Formula, Space group, Case, Method, 300 K Seebeck coefficient when doped to 1e+18 carriers per cubic centimeter [uV/K], 300 K Seebeck coefficient when doped to 1e+19 carriers per cubic centimeter [uV/K], 300 K Seebeck coefficient when doped to 1e+20 carriers per cubic centimeter [uV/K], 300 K Seebeck coefficient when doped to 1e+21 carriers per cubic centimeter [uV/K]
orthorhombic-I ZrO2, Pbca, holes, HSE06 + spin-orbit coupling, 679, 481, 285, 98